Simulation summary

| formula | case | theory | remark | result |
|---|---|---|---|---|
| amorphous multicomponent oxide with In, Ga and Zn cations in a mole ratio of 3:1:1 | O atom (neighbours In at 2.08 Å (which has 5 O), In at 2.11 Å (6 O), In at 2.16 Å (5 O)), defect-free quenched configuration #3, spectral broadening 1 eV, measured ZnO peak used as the energy calibration standard | r2SCAN with a full core hole | such values missed their lab check; a learned potential made the glass | O K-edge onset energy (σ = 0.25 Mb) 531.30 eV; spectral centroid Ec of the oxygen K-edge absorption in the range 528 to 548 eV 538.06 eV; position of the 1st of 3 absorption peaks at the O K edge 532.8 eV; energy of the 2nd of 3 peaks in the O K-edge XANES 536.8 eV; O K-edge photoabsorption peak location (no. 3 of 3) 543.8 eV |
| amorphous multicomponent oxide with In, Ga and Zn cations in a mole ratio of 4:1:1 | O atom (neighbours Zn at 1.92 Å (which has 5 O), In at 2.00 Å (5 O), In at 2.06 Å (6 O)), defect-free quenched configuration #2, spectral broadening 1 eV, measured ZnO peak used as the energy calibration standard | LAK with a full core hole on r2SCAN geometries | such values missed their lab check; a learned potential made the glass | O K-edge onset energy (σ = 0.25 Mb) 531.48 eV; spectral centroid Ec of the oxygen K-edge absorption in the range 528 to 548 eV 538.75 eV; position of the 1st of 2 absorption peaks at the O K edge 535.6 eV; energy of the 2nd of 2 peaks in the O K-edge XANES 544.2 eV |
| amorphous multicomponent oxide with In, Ga and Zn cations in a mole ratio of 10:1:1 | O atom (of a hydroxyl; neighbours In at 2.18 Å (which has 5 O), In at 2.19 Å (5 O); H at 0.982 Å; 0.98 Å from the defect) at interstitial H (charge +1; as a hydroxyl; nearest metals In at 2.6 Å, In at 2.6 Å, In at 3.0 Å, In at 3.1 Å and In at 3.2 Å), 1 eV broadening, energies calibrated against the measured ZnO peak | r2SCAN with a full core hole | such values missed their lab check; a learned potential made the glass; includes a lasting rearrangement of the glass | O K-edge onset energy (σ = 0.25 Mb) 532.84 eV; spectral centroid Ec of the oxygen K-edge absorption in the range 528 to 548 eV 539.13 eV; position of the 1st of 2 absorption peaks at the O K edge 536.7 eV; energy of the 2nd of 2 peaks in the O K-edge XANES 539.1 eV |
| amorphous multicomponent oxide with In, Ga and Zn cations in a mole ratio of 1:3:2 | O atom (neighbours Ga at 1.82 Å (which has 4 O), Zn at 1.94 Å (4 O), Zn at 1.98 Å (4 O); 2.89 Å from the defect) at an O vacancy (charge +2; the missing O was bonded to 3 Ga; nearest metals Ga at 2.3 Å, Ga at 2.6 Å, Ga at 2.8 Å, Ga at 2.8 Å and Zn at 2.9 Å), 1 eV broadening, energies calibrated against the measured ZnO peak | r2SCAN with a full core hole | such values missed their lab check; a learned potential made the glass | O K-edge onset energy (σ = 0.25 Mb) 532.21 eV; spectral centroid Ec of the oxygen K-edge absorption in the range 528 to 548 eV 538.54 eV; position of the 1st of 2 absorption peaks at the O K edge 534.6 eV; energy of the 2nd of 2 peaks in the O K-edge XANES 545.1 eV |